## bare Mo(110), inhibitor layer of isopropanol (bound by iPrOH → C3H7O* + ½ H2), 1.54 nm² cell, 0.7 molecules per nm²
r²SCAN+rVV10 results
mean surface-adsorbate O-Mo bond length: 2.18 Å
average Bader charge on each molecule's largest adsorbed fragment: -0.66 e
dipole moment change per cell with respect to the uninhibited surface (positive end outward = positive): 0.46 e Å